Calculated properties

HfO2 (Pca21), N_{O}–V_{O} complex, charge 0, spin 1/2, on the O site with 3 Hf at a mean 2.10 Å and the O site with 4 Hf at a mean 2.18 Å, about C1 symmetry, nucleus: Hf with 5 O at 2.08 to 2.19 Å and 1 N at 2.12 Å, 3.92 Å from the atom with the most spin; HSE06 hybrid DFT (remark: hardly checked against measurements for such a metal; the electron may be partly the host's own; the orbital term is left out, and may be large; the isotropic part lacks core polarization); ¹⁷⁷Hf Fermi contact hyperfine interaction: 57.6 MHz; ¹⁷⁷Hf anisotropic hyperfine parameter b (A∥ = a + 2b): 6.87 MHz